{"formula": "Sr2OsTaO6", "sg": "C2/m", "case": "(111) surface", "xc": "r2SCAN meta-GGA", "WF [eV]": 3.87}
{"formula": "cubic TmMg16Al12", "sg": "I-43m", "xc": "r2SCAN meta-GGA", "line resistivity at 8 nm linewidth and 300 K (square cross-section, r2SCAN with any spin-orbit coupling correction) [uOhm cm]": 49.3, "τ_Drude (300 K, r2SCAN, SOC-corrected where applicable) [fs]": 13.1, "phonon-limited resistivity at 77 K from the Ziman formula (r2SCAN, including any spin-orbit correction) [uOhm cm]": 3.10, "plasma energy ħω_p calculated with r2SCAN, including any SOC shift [eV]": 3.95, "phonon-limited TCR at 300 K (r2SCAN, including any SOC correction) [% per K]": 0.379, "maximum-to-minimum directional resistivity ratio from r2SCAN with any spin-orbit coupling correction": 1.00}
{"formula": "orthorhombic ScTe2", "sg": "Immm", "xc": "Boltzmann equation in r2SCAN+rVV10", "relative coherence contribution to the lattice thermal conductivity at 300 K (BTE, r2SCAN) [%]": 4.62, "mean relative phonon linewidth at 300 K (dispersion-corrected r2SCAN) [%]": 3.0}
{"formula": "cubic ScAu2Al", "sg": "Fm-3m", "xc": "r2SCAN meta-GGA", "ωp,mid/ωp,max (principal values)": 1, "solar-weighted absorptance of a planar surface [%]": 36, "visible light transmittance of a film 10 nm thick [%]": 37, "localized surface plasmon resonance quality factor −ε1/ε2 at 633 nm": 0.79, "spectral reflectance at 633 nm [%]": 66, "633 nm reflectivity contrast between light polarizations [points]": 0}
{"formula": "O3-type potassium chromite", "xc": "r2SCAN+U with the gap of HSE06, with independent particles", "imaginary part of the film's refractive index at 193 nm": 0.52, "optical constant n of the film at a wavelength of 193 nm": 2.66}
{"formula": "rock-salt zirconium nitride(100) surface", "sg": "Fm-3m", "xc": "r2SCAN+rVV10", "γ_surf [J/m^2]": 1.88}
{"formula": "Ag7Al3", "sg": "C2/m", "xc": "r2SCAN meta-GGA", "ρ [g/cc]": 8.40, "signed distance to the hull of all other phases (positive above) [meV per atom]": 29, "cohesive energy [eV atom⁻¹]": 3.12, "N(EF) [per eV per atom]": 0.258}
{"formula": "Cu2SiTe2S", "sg": "Imm2", "xc": "r2SCAN, intrinsic part, bands filled at 300 K", "r2SCAN spin Hall conductivity with spin polarization parallel to the spin current [ħ/e S/cm]": 73, "spin Hall conductivity (r2SCAN) [ħ/e S/cm]": -53}
{"formula": "hexagonal Zn2Ti3O8", "sg": "P6_3mc", "xc": "r2SCAN+U", "ρ [g/cc]": 4.70, "signed distance to the hull of all other phases (positive above) [meV per atom]": 42, "experiment": "ZnTi1.5O4 (alloy, spinel, Fd-3m): density = 4.52 g/cm³ (X-ray density)"}
{"formula": "indium arsenide", "xc": "r2SCAN meta-GGA", "G-modulus [GPa]": 29, "Young's modulus [GPa]": 74, "experiment": "shear modulus = 28 GPa, Young's modulus = 74 GPa"}
{"formula": "trigonal MgZn2N2", "sg": "P-3m1", "xc": "optB86b-vdW", "ρ [g/cc]": 5.53, "signed distance to the hull of all other phases (positive above) [meV per atom]": 30}
{"formula": "tetragonal praseodymium arsenate", "sg": "I4_1/amd", "xc": "r2SCAN meta-GGA", "G-modulus [GPa]": 43, "Young's modulus [GPa]": 116}
{"formula": "monoclinic Er2Mo2C3", "sg": "C2/m", "xc": "r2SCAN meta-GGA", "ωp,mid/ωp,max (principal values)": 0.85, "solar-weighted absorptance of a planar surface [%]": 48, "visible light transmittance of a film 200 nm thick [%]": 0.00, "localized surface plasmon resonance quality factor −ε1/ε2 at 555 nm": 0.00, "spectral reflectance at 555 nm [%]": 45, "555 nm reflectivity contrast between light polarizations [points]": 11}
{"formula": "hexagonal V3C", "sg": "P6_322", "xc": "G₀W₀@r2SCAN", "excited-electron lifetime at 2 eV from one-shot GW [fs]": 3.9, "G0W0 electron inelastic scattering length at 2 eV [nm]": 0.7, "G0W0 electron inelastic scattering length at 5 eV [nm]": 0.2, "G0W0 quasiparticle lifetime of holes 2 eV below the Fermi level [fs]": 4.0, "inelastic mean free path (IMFP) of 2 eV holes from G₀W₀ [nm]": 0.5}
{"formula": "Li4HgBi3", "sg": "P4/mmm", "xc": "r2SCAN+rVV10", "bulk elastic modulus [GPa]": 37}
{"formula": "Mg2HgTe3", "sg": "Cc", "case": "temperature: 300, grain: 20, mass of: Hg, mass: 112.4", "xc": "Boltzmann equation in r2SCAN+rVV10, with Hg's mass set to 112.4", "κl,avg (300 K, BTE, r2SCAN, mass of one element modified) [W/m·K]": 1.70, "r2SCAN Boltzmann-transport lattice thermal conductivity κl along the best-conducting direction at 300 K after mass substitution on one element [W/m·K]": 1.79, "lattice thermal conductivity along the least conductive direction at 300 K (BTE, r2SCAN, one element's atomic mass modified) [W/m·K]": 1.53, "r2SCAN-BTE phonon thermal conductivity anisotropy factor (highest/lowest direction) at 300 K after changing the atomic mass of one element": 1.17, "mean phonon thermal conductivity of the isotopically pure crystal at 300 K from the Boltzmann transport equation in r2SCAN, with the mass of one element altered [W/m·K]": 1.72, "mean fractional linewidth ⟨Γ/ω⟩ at T = 300 K from the phonon BTE (r2SCAN, one element assigned a different mass) [%]": 2.60}
{"formula": "triclinic Ni7PdSi8(1-11) surface", "sg": "P-1", "case": "spin polarisation off", "xc": "r2SCAN meta-GGA", "γ_surf [J/m^2]": 1.68}
{"formula": "orthorhombic Fe2GeO5", "sg": "Pnnm", "xc": "r2SCAN+U", "G-modulus [GPa]": 57, "Young's modulus [GPa]": 148}
{"formula": "GdZnSi3", "sg": "Cmmm", "case": "(151) surface", "xc": "r2SCAN+rVV10", "remark": "perhaps lowered by a distortion", "γ_surf [J/m^2]": 0.74}
{"formula": "α-MoSi2", "sg": "I4/mmm", "case": "(110) surface", "xc": "r2SCAN+rVV10", "WF [eV]": 4.17, "experiment": "MoSi2 (I4/mmm): work function = 4.73 eV"}
{"formula": "LaPd2Ge2", "sg": "I4/mmm", "xc": "r2SCAN meta-GGA", "minimum over directions of the phonon-limited resistivity ρ at 300 K (r2SCAN, with SOC correction if any) [uOhm cm]": 17.11}
{"formula": "orthorhombic Sc2Co3Si5", "sg": "Ibam", "xc": "r2SCAN meta-GGA", "remark": "the magnetic order is undecided", "net spin moment [Bohr magnetons per atom]": 0.04}
{"formula": "tetragonal Ga2GeS(110) surface", "sg": "I-42d", "xc": "r2SCAN+rVV10", "γ_surf [J/m^2]": 0.79}
{"formula": "rhombohedral BiGeTe3", "sg": "R-3", "case": "temperature: 600, bands: hse06, carriers: electrons, doping: 19", "xc": "perturbation theory (r2SCAN)", "high-frequency dielectric constant used as input to AMSET": 14.9}
{"formula": "L12 trinickel aluminide", "xc": "r2SCAN meta-GGA", "mean atomic volume [Å^3/atom]": 11.0}
{"formula": "monoclinic ordered AgInSe0.5S1.5", "sg": "C2", "xc": "derived from AMSET without the carriers' screening of phonons (r2SCAN's bands fitted to HSE06's, with spin-orbit coupling), and from the phonons' Boltzmann equation (r2SCAN+rVV10)", "n-type zT_max at 600 K with κ_lat extrapolated from 300 K": 0.64}
{"formula": "trigonal K2SnP2S6", "sg": "P-3", "xc": "HSE06 with spin-orbit coupling where it matters", "electron effective mass [m_0]": 0.33}
{"formula": "thiospinel magnesium thiochromite", "xc": "HSE06 hybrid DFT", "theoretical band gap Eg [eV]": 2.40}
{"formula": "monoclinic ordered CuInSe0.5S1.5", "sg": "C2", "xc": "r2SCAN meta-GGA", "ρ [g/cc]": 5.03, "signed distance to the hull of all other phases (positive above) [meV per atom]": 3, "cohesive energy [eV atom⁻¹]": 3.61}
{"formula": "orthorhombic K2MgTe2", "sg": "Ibam", "xc": "r2SCAN meta-GGA", "ΔEf [eV atom⁻¹]": -1.25}
{"formula": "rhombohedral Cr2Ta2O11", "sg": "R-3m", "xc": "r2SCAN+U", "mean atomic volume [Å^3/atom]": 14.7}
{"formula": "post-perovskite CaPtO3", "xc": "Boltzmann equation in r2SCAN", "relative coherence contribution to the lattice thermal conductivity at 300 K (BTE, r2SCAN) [%]": 0.72, "κL,max/κL,min at 300 K (r2SCAN, BTE)": 3.82, "lattice thermal conductivity along the least conductive direction at 300 K (BTE, r2SCAN) [W/m·K]": 12.19, "mean fractional phonon linewidth at T = 300 K from r²SCAN Boltzmann transport calculations [%]": 0.72, "r2SCAN direction-averaged lattice thermal conductivity κL at 300 K [W/m·K]": 27.0}